DFT results

| crystal | space group | case | theory | remark | result |
|---|---|---|---|---|---|
| BaPbCl2F2 | P4/nmm | - | r2SCAN+rVV10 | - | formation energy -2.89 eV/atom |
| lanthanum aluminum oxide La3Al2O7 | I4/mmm | (215) facet | DFT-r2SCAN | - | surface energy 1.30 J/m2 |
| O8S2Si | C2/c | - | r2SCAN+rVV10 | - | shear modulus 13 GPa; Young's modulus 32 GPa |
| silver magnesium aluminum telluride AgMg2AlTe4 | I-42m | - | a model fitted to full electron-phonon transport (PBEsol, on bands fitted to HSE06's, with spin-orbit coupling) | - | best power factor with holes, as a mean over directions, by a model fitted to full matrix elements 7.2 μW/(cm K²) |
| Ag2AsSe3 | Imm2 | - | r2SCAN+rVV10 | - | formation energy -0.08 eV/atom |
| aluminum zirconium selenide AlZr4Se8 | F-43m | - | DFT-r2SCAN | - | shear modulus 27 GPa; Young's modulus 71 GPa |
| intermetallic TiWRe | Cmcm | - | DFT-r2SCAN | - | shear modulus 137 GPa; Young's modulus 349 GPa |
| Cs2Te3 | Cmc21 | - | Boltzmann equation in r2SCAN+rVV10 | - | mean width of the phonons, as a share of their frequency, at 300 K by the Boltzmann equation in r2SCAN 3.91 % |
| GeN2Sc3 | P63/mmc | - | DFT-r2SCAN | - | density 4.66 g/cm³; energy above competing phases 47 meV/atom; cohesive energy 5.96 eV/atom; states at Fermi level 0.18 per eV per atom |
| HfCd | P4/nmm | (001) surface | DFT-r2SCAN | - | surface energy 1.02 J/m2 |
| GeMg2N4Si | Pmn21 | - | r2SCAN+rVV10 | - | bulk modulus 176 GPa |
| yttrium iridium oxide YIr2O6 | P-31m | - | Boltzmann equation in r2SCAN | without scattering by spins | ratio of the best direction's lattice thermal conductivity to the worst's at 300 K by the Boltzmann equation in r2SCAN 1.59; lattice thermal conductivity in its worst direction at 300 K by the Boltzmann equation in r2SCAN 7.09 W/(m K); mean lattice thermal conductivity in r2SCAN at 300 K 9.89 W/(m K) |
| ordered Hf0.75Zr0.25O2 | P1 | - | DFT-r2SCAN | - | shear modulus 115 GPa; Young's modulus 294 GPa |
| Ho4RhTl | F-43m | - | DFT-r2SCAN | - | volume 25.8 Å³/atom |
| In2SbP | I-42d | - | AMSET without the carriers' screening of phonons (r2SCAN's bands fitted to HSE06's, with spin-orbit coupling) | - | rate at which polar phonons scatter electrons in the pure crystal at 900 K 22.4 per ps |
| rhodium tin arsenide Rh2SnAs | P21/c | - | DFT-r2SCAN | - | formation energy -0.58 eV/atom |
| manganese tin fluoride MnSnF6 | R-3 | temperature: 300 | Boltzmann equation in the hybrid HSE06 | without scattering by spins | mean lattice thermal conductivity at 300 K by the Boltzmann equation in HSE06 1.61 W/(m K); lattice thermal conductivity in its worst direction at 300 K by the Boltzmann equation in HSE06 1.54 W/(m K); ratio of the best direction's lattice thermal conductivity to the worst's at 300 K by the Boltzmann equation in HSE06 1.14 |
| β-Al2Ca3N4 | - | - | Boltzmann equation in r2SCAN | - | share of the lattice thermal conductivity that is tunnelling between modes at 300 K by the Boltzmann equation in r2SCAN 10.00 %; ratio of the best direction's lattice thermal conductivity to the worst's at 300 K by the Boltzmann equation in r2SCAN 1.30; lattice thermal conductivity in its worst direction at 300 K by the Boltzmann equation in r2SCAN 5.08 W/(m K); mean width of the phonons, as a share of their frequency, in r2SCAN at 300 K 1.8 %; mean lattice thermal conductivity at 300 K by the Boltzmann equation in r2SCAN 5.75 W/(m K) |
| rubidium lithium zinc sulfide RbLiZnS2 | I-4m2 | - | Boltzmann equation in r2SCAN+rVV10 | - | share of the lattice thermal conductivity that is tunnelling between modes at 300 K by the Boltzmann equation in r2SCAN 1.96 %; ratio of the best direction's lattice thermal conductivity to the worst's at 300 K by the Boltzmann equation in r2SCAN 1.88; lattice thermal conductivity in its worst direction at 300 K by the Boltzmann equation in r2SCAN 2.18 W/(m K); mean width of the phonons, as a share of their frequency, at 300 K by the Boltzmann equation in r2SCAN 1.72 %; mean lattice thermal conductivity at 300 K by the Boltzmann equation in r2SCAN 3.46 W/(m K); mean lattice thermal conductivity in r2SCAN with dispersion forces at 300 K in grains of 50 nm 2.1 W/(m K) |
| calcium neodymium tantalum oxide Ca2NdTaO6 | Pc | - | DFT-r2SCAN | - | bulk modulus 143 GPa |
| potassium sodium copper fluoride K2NaCuF6 | Fm-3m | - | DFT-HSE06 | - | highest vibration at Γ, without the longitudinal shift, in HSE06 529 cm⁻¹; strength of the strongest infrared line in HSE06 954 km/mol per formula unit; strength per volume of all the infrared lines in HSE06 12.13 km/mol per Å³; share of the strongest infrared line in the strength of all, in HSE06 56 %; frequency of the strongest infrared line in HSE06 495 cm⁻¹ |
| ZrOTe | P4/nmm | - | HSE06+D3 | - | formation energy -2.34 eV/atom |
| Al2O7Si2 | P21/c | - | DFT-r2SCAN | - | lattice thermal conductivity along a at 300 K by the Boltzmann equation in r2SCAN 19.31 W/(m K); lattice thermal conductivity along b at 300 K by the Boltzmann equation in r2SCAN 18.84 W/(m K); lattice thermal conductivity along c at 300 K by the Boltzmann equation in r2SCAN 17.81 W/(m K); free path beyond which half of the heat is carried at 300 K by the Boltzmann equation in r2SCAN 112.7 nm; mean lattice thermal conductivity with one isotope of each element at 300 K by the Boltzmann equation in r2SCAN 19.02 W/(m K); share of the heat-carrying phonons' scattering that is by four-phonon collisions at 300 K by the Boltzmann equation in r2SCAN 7.2 % |
| CaLaCrTiO6 | Pc | - | HSE06, on the structure from r2SCAN+U | - | electronic permittivity in HSE06 4.95 |
| AlCdSbTe | R3m | - | Boltzmann equation in r2SCAN+rVV10 | - | ratio of the best direction's lattice thermal conductivity to the worst's at 300 K by the Boltzmann equation in r2SCAN 1.40; lattice thermal conductivity in its worst direction at 300 K by the Boltzmann equation in r2SCAN 6.47 W/(m K); mean width of the phonons, as a share of their frequency, in r2SCAN with dispersion forces at 300 K 1.0 %; mean lattice thermal conductivity at 300 K by the Boltzmann equation in r2SCAN 8.18 W/(m K) |
| 1T-NbTe2 | P-3m1 | - | r2SCAN+rVV10 | - | formation energy -0.51 eV/atom |
| scandium indium oxide Sc4In2O9 | P-3c1 | - | Boltzmann equation in r2SCAN+rVV10 | - | share of the lattice thermal conductivity that is tunnelling between modes at 300 K by the Boltzmann equation in r2SCAN 5.59 %; ratio of the lattice thermal conductivity in r2SCAN with dispersion forces at 300 K in the best direction to that in the worst 1.06; lattice thermal conductivity in r2SCAN with dispersion forces at 300 K in the worst direction 10.14 W/(m K); mean width of the phonons, as a share of their frequency, in r2SCAN with dispersion forces at 300 K 1.5 %; mean lattice thermal conductivity at 300 K by the Boltzmann equation in r2SCAN 10.32 W/(m K) |
| intermetallic RhAuBi4 | C2/m | - | r2SCAN+rVV10 | - | shear modulus 19 GPa; Young's modulus 52 GPa |
| Au3In2 | P-3m1 | - | vdW-DF-cx | - | volume 20.9 Å³/atom |
| copper beryllium gallium selenide CuBe2GaSe4 | I-42m | - | r2SCAN+rVV10 | - | magnetic moment 0.00 μB/atom |
| palladium germanide Pd5Ge2 | C2/c | - | DFT-r2SCAN | - | volume 15.4 Å³/atom |
| AgSbSe | Pnma | - | DFT-r2SCAN | - | shear modulus 11 GPa; Young's modulus 30 GPa |